formula	symmetry	system	theory	remark	result
dangling bond of N3≡Si• type near the Si$_{3}$N$_{4}$ interface with both polar faces of GaN	-	1.0 Å into the amorphous Si3N4 from interface 2, the N face, (000-1), of GaN against Si3N4, total charge 0, reaction: Si• + HF → Si-F + H	r2SCAN+rVV10 + transition-state theory with a kT/h prefactor	one path at one site in one model; the released atom ends up bonded, not free; not checked against measurements	decadic logarithm of the forward rate constant in 1/s, corrected for zero-point energy, at 125 °C 9.6; decadic logarithm of the forward rate constant in 1/s, corrected for zero-point energy, at 400 °C 11.2
SiH(NMe2)3 adsorbed on bare monoclinic ZrO2(-111)	-	coverage 0.75 per nm², intact	r2SCAN+rVV10	-	shortest N-Zr bond length between adsorbate and surface 2.27 Å; shortest Si-O bond length between adsorbate and surface 1.70 Å; largest Δr(Si–N) upon adsorption 0.287 Å; largest Δr(C–N) upon adsorption 0.029 Å; largest Δr(Si–H) upon adsorption 0.014 Å
rupture of the Si–N linkage of Si(NH2)3–NHSi(OH)3 (a molecular model of silicon nitride) by HF and H3O⁺ acting together in water	-	3 more waters included explicitly, 1 mol dm⁻³ etchant with its components already associated, proceeds associatively	r2SCAN-D4/SMD//B3LYP-D4	this method missed its lab check	G$_{rel}$ of the reactant complex (RC) at 25 °C, with the infinitely separated reactants set to zero -37.0 kJ/mol; ΔG‡(TS1) vs. separated reactants (Si–F formation, 25 °C) -26.9 kJ/mol; G(first intermediate, adduct) − G(separated reactants) at 25 °C -118.4 kJ/mol; G(TS2) − ΣG(isolated reactants) for the Si–O bond-forming step at 25 °C -66.4 kJ/mol; Gibbs energy ΔG of the 2nd intermediate (addition complex) relative to the infinitely separated reactants at 25 °C -84.0 kJ/mol; ΔG(INT3, adduct) vs. separated reactants at 25 °C -100.6 kJ/mol
originally adsorbate-free NiSi(010) (space group setting Pnma, shortest cell edge b) after an uptake of 0.9 I atoms/nm²	-	reaction HI(g) → I(surface) + 1/2 H2(g), surface unit cell of 1.13 nm²	r2SCAN+rVV10	not checked against measurements; the starting surface has a lower form	mean energy of reaction for building up this coverage from zero -1.77 eV
amorphous In-Ga-O with In:Ga = 1:5	-	In atom (neighbours O at 2.09, 2.12, 2.16, 2.19 and 2.29 Å; nearest metal Ga at 3.05 Å; 5.21 Å from the defect) at an O vacancy holding one H (charge 0; as H on metal; the missing O was bonded to 3 Ga; nearest metals Ga at 1.8 Å, Ga at 2.0 Å, Ga at 2.7 Å, Ga at 3.1 Å and Ga at 3.4 Å)	r²SCAN	a learned potential made the glass; this form is never the stable one in HSE06	s-orbital spin population in the atom's PAW sphere 0.003 electrons; p-projected spin density integrated over the atomic PAW sphere -0.001 electrons; net spin of d character in the atom's projector augmented-wave sphere 0.000 electrons
C40 MoSi$_{2}$	-	Cl$_{i}$ center	r2SCAN with HSE06 band edges	a lower state may be missing; a further charge may be stable; this method missed its lab check	highest stable charge state 1 e; lowest charge state that is stable -1 e
wurtzite GaN	P6$_{3}$mc, hexagonal	Li$_{Ga}$ center, charge 0, spin 1, about Cs symmetry, nucleus: Ga with 4 N at 1.92 to 1.94 Å, 1.94 Å from the atom with the most spin, mean of 3 alike	HSE06	the isotropic part lacks core polarization	gallium-69 hyperfine parameter along the principal axis of weakest coupling -50.4 MHz; intermediate-magnitude principal value of the ⁶⁹Ga hyperfine tensor -52.0 MHz; gallium-69 hyperfine parameter along the principal axis of strongest coupling -53.0 MHz
freestanding HfO$_{2}$ membrane with (001) faces and 6 cation layers, derived from the monoclinic P21/c polymorph	-	each face losing 1 O per 26 Å² and gaining 2 F for every O lost	HSE06 on r2SCAN+rVV10 geometries	not checked against measurements; the k-mesh can miss a band edge	average ionization potential of the two surfaces 8.30 eV; χ (mean of both faces) 2.69 eV; calculated energy gap (counting any surface states) 5.61 eV
Cu	Fm$\bar{3}$m, cubic	Cu-site Hf at the energy barrier top for 1/6[11$\bar{2}$] shear on (111)	r²SCAN	not checked against measurements	E$_{seg}$ at the site nearest the fault plane, negative for binding -0.120 eV; change in fault energy per 1% of sites, estimated for a dilute random solid solution -6.6 mJ/m²
the reaction Ni(dmap)* → Ni(CH3N(CH3)CH2C(CH3)O)* + H* on Al/Ni-terminated NiAl(110)	-	dmap: 1-dimethylamino-2-propoxide	optB88-vdW//rev-vdW-DF2	this method puts whole depositions too far uphill	surface reaction energy ΔE, each adsorbate in its own cell 0.83 eV
Hf$_{0.5}$Zr$_{0.5}$O$_{2}$ + 12.5 at.% Te (cation basis), orthorhombic Pbca, antipolar	-	stress-free, Hf$_{14}$Zr$_{14}$Te$_{4}$O$_{64}$ SQS supercell, one configuration	LDA	not checked against measurements	energy relative to the polar o-phase (Pca2_1) 2.7 meV per formula unit
CO$_{2}$* → CO* + O* on Ru(10$\bar{1}$5) with 8.9 × 10¹⁴ O atoms/cm² present beforehand	-	1.35 nm² surface supercell	optB88-vdW//rev-vdW-DF2	the same calculation in rev-vdW-DF2 missed its lab check on clean surfaces' barriers; the layer rearranges into a higher form than its reference, and a lower one may exist; the barrier may be too high, as the path starts above the reactants' lowest state; the search may have missed a lower arrangement of the layer	E$_{TS}$ − E(separately adsorbed products) 0.78 eV
alpha-Al$_{2}$O$_{3}$	-	Al$_{i}$ center, charge 0, spin 1/2, about C3 symmetry, nucleus: O with 4 Al at 1.81 to 2.02 Å, 1.81 Å from the atom with the most spin, mean of 3 alike	DD-PBE0 on HSE06 geometries	the state is in doubt; the sign means little, as η is near 1	¹⁷O quadrupolar coupling constant C$_{Q}$ -1.64 MHz
the aqueous cleavage of the Si-N bond of Si(NH2)3-N(SiH3)2 (a cluster model of silicon nitride) by NH3	-	3 further explicit waters, etchant at 1 mol/L, associative path	ωB97M-V/C-PCM//B3LYP-D4	this method missed its lab check; the change with temperature is unreliable; ωB97M-V's Si-N barriers are far below those from measured etch rates	log10 of the Eyring rate constant per bond (s⁻¹) at 80 °C and 1 M etchant -8.4
reaction SiBr* + H* → HBr* + Si* on Si-terminated C49-TiSi2(021) (axes a < c < b)	-	-	optB88-vdW//rev-vdW-DF2	not checked against measurements	surface reaction energy ΔE, each adsorbate in its own cell 1.43 eV
amorphous HfSiO4	-	reaction Hf-O + H2 → Hf-H + H-O of one molecule with one Hf-O bond, at one 2.07 Å bond picked as typical, with the attacked Hf bonded to 6 O, and the leaving O to 1 Si and 2 Hf at angles of 100° and 141° to the bond	PBE0-D3(BJ) on r2SCAN+rVV10 geometries	barely checked against measurements; a learned potential made the glass; probably about 0.2 eV too low, to judge by coupled cluster on molecules; the search is unsure in glasses with a metal; the attacked bond doesn't fully break	E$_{TS}$ (vs. free gas + empty glass) 1.76 eV; E$_{a}$ (from the molecule's lowest state next to the bond) 1.62 eV